Computed values

| formula | symmetry | system | method | remark | largest spin moment on one atom [μB] |
|---|---|---|---|---|---|
| PtAgF4 | Fmmm | substitutional Rh impurity at the Pt site, 1 of 4 replaced | GGA-PBEsol | doubtful | 1.250 |
| CePt3B | Pm-3m | - | r²SCAN | - | 0.541 |